Na4Mg2CrSiO8 (P1) by r2SCAN+U => compression modulus 76 GPa
3C-SiC (F-43m) by r²SCAN => compression modulus 227 GPa; vs experiment: bulk modulus = 227 GPa (3C, Raman)
Pd5Au7 (Imm2) by r²SCAN => compression modulus 167 GPa
potassium silver aluminum oxide K3AgAl4O8 (P2_1/c) by r2SCAN+rVV10 => compression modulus 85 GPa